Compound	System	Theory	Remark	Result
single gas-phase pair of neutral K and Tc atoms	lowest electronic state found, classical scattering by the repulsive part of the potential, by centre-of-mass energy	scalar-relativistic LDA	not checked against measurements	elastic momentum-transfer cross section Qm at 100 eV 3.89 Å²; elastic momentum-transfer cross section Qm at 300 eV 2.40 Å²; elastic momentum-transfer cross section Qm at 1000 eV 1.28 Å²; elastic momentum-transfer cross section Qm at 3000 eV 0.628 Å²
single gas-phase pair of neutral Li and S atoms	lowest electronic state found, classical scattering by the repulsive part of the potential, by centre-of-mass energy	scalar-relativistic ωB97M-V	not checked against measurements	elastic momentum-transfer cross section Qm at 100 eV 1.39 Å²; elastic momentum-transfer cross section Qm at 300 eV 0.672 Å²; elastic momentum-transfer cross section Qm at 1000 eV 0.247 Å²; elastic momentum-transfer cross section Qm at 3000 eV 0.0761 Å²
an isolated pair of neutral H and Cr atoms	lowest electronic state found, classical scattering by the repulsive part of the potential, by centre-of-mass energy	scalar-relativistic MP2	not checked against measurements; less sure, as one determinant describes the pair poorly	elastic momentum-transfer cross section Qm at 1000 eV 0.117 Å²; elastic momentum-transfer cross section Qm at 3000 eV 0.0322 Å²
single gas-phase pair of neutral K and Bi atoms	lowest electronic state found, classical scattering by the repulsive part of the potential, by centre-of-mass energy	scalar-relativistic LDA	not checked against measurements	elastic momentum-transfer cross section Qm at 100 eV 5.07 Å²; elastic momentum-transfer cross section Qm at 300 eV 3.06 Å²; elastic momentum-transfer cross section Qm at 1000 eV 1.61 Å²; elastic momentum-transfer cross section Qm at 3000 eV 0.828 Å²
single gas-phase pair of neutral Mg and Kr atoms	lowest electronic state found, classical scattering by the repulsive part of the potential, by centre-of-mass energy	scalar-relativistic ωB97M-V	not checked against measurements	elastic momentum-transfer cross section Qm at 100 eV 3.61 Å²; elastic momentum-transfer cross section Qm at 300 eV 1.96 Å²; elastic momentum-transfer cross section Qm at 1000 eV 0.957 Å²; elastic momentum-transfer cross section Qm at 3000 eV 0.433 Å²
single gas-phase pair of neutral Cr and Pb atoms	lowest electronic state found, classical scattering by the repulsive part of the potential, by centre-of-mass energy	scalar-relativistic Hartree-Fock	not checked against measurements	elastic momentum-transfer cross section Qm at 100 eV 5.05 Å²; elastic momentum-transfer cross section Qm at 300 eV 3.08 Å²; elastic momentum-transfer cross section Qm at 1000 eV 1.65 Å²; elastic momentum-transfer cross section Qm at 3000 eV 0.896 Å²
single gas-phase pair of neutral Cd and Ir atoms	lowest electronic state found, classical scattering by the repulsive part of the potential, by centre-of-mass energy	scalar-relativistic PBE0	not checked against measurements	elastic momentum-transfer cross section Qm at 100 eV 5.47 Å²; elastic momentum-transfer cross section Qm at 300 eV 3.57 Å²; elastic momentum-transfer cross section Qm at 1000 eV 2.08 Å²; elastic momentum-transfer cross section Qm at 3000 eV 1.18 Å²
single gas-phase pair of neutral Ca and Sr atoms	lowest electronic state found, classical scattering by the repulsive part of the potential, by centre-of-mass energy	scalar-relativistic r2SCAN	not checked against measurements	elastic momentum-transfer cross section Qm at 100 eV 4.44 Å²; elastic momentum-transfer cross section Qm at 300 eV 2.57 Å²; elastic momentum-transfer cross section Qm at 1000 eV 1.26 Å²; elastic momentum-transfer cross section Qm at 3000 eV 0.604 Å²